Computed values

| compound | symmetry | theory | ⟨d⟩ from the As site to its 4 NNs [angstrom] |
|---|---|---|---|
| monoclinic ordered Ga₀.₅Al₀.₅As | P2₁/m, no. 11 | DFT (r2SCAN) | 2.469 |